Computed values

According to GW (G0W0@PBE), In3GaTeSe3 in P3m1 has a theoretical E_gap of 0.53 eV.

According to GGA-PBEsol, HfMn in Pm-3m has a net magnetic moment μ of 0.36 μB per atom.

At the HSE level, Mn2FeAuO6 in R3 shows a highest spin moment of any atom of 3.901 μB.

According to r²SCAN, AlTi6SiC4 in P-6m2 ((0001)-plane biaxial strain: +1%) has a strain perpendicular to the (0001) plane of -0.488 %.

According to r²SCAN, Zn5Mg2O7 in R3m ((10-10)-plane biaxial strain: +1%) has a lattice constant c of 55.79 Å, a crystallographic density Dx of 4.834 g/cm^3, an avg. NN distance rNN of 1.978 Å, a smallest first-neighbour distance of magnesium of 1.966 Å, a maximum first-shell Mg–neighbour separation r_max of 1.984 Å and a strain perpendicular to the (10-10) plane of -1.072 %.

At the GGA-PBEsol level, diamond (carbon) (under biaxial strain of +1% in the (111) plane, other dimensions fixed) shows a strain-induced change in total energy of 4.255 meV per atom and a mean biaxial stress (tension positive) of 12.26 GPa.

At the r²SCAN level, SnTiCa2O6 in Amm2 shows an average electron effective mass of 1.43 m_0.

According to GGA-PBE, elemental gallium-I has a density of states N(E) averaged over approximately EF ± 0.4 eV of 0.226 states/eV per atom.

At the GGA-PBEsol level, manganese(II) telluride (MnTe) in P63/mmc ([0001], [11-20] shear strain component = +1.12%) (remark: doubtful) shows a density of states N(E) averaged over approximately EF ± 0.2 eV of 0.342 states/eV per atom.

At the PET-OMat-S (machine-learned potential) level, SnSi3O8 in C2/m (+1% uniaxial strain along [010]) shows a strain-induced change in total energy of 1.232 meV per atom and a σ (uniaxial, tension positive) of 4.409 GPa.

At the MACE-MPA-0 (machine-learned potential) level, SnPtInAu in F-43m shows a lowest zone-centre optic mode frequency (negative when imaginary) of 27.47 cm-1.

According to MACE-MPA-0 (machine-learned potential), Ru3Mn in Pmmm has a volume per atom of 13.6 Å^3/atom.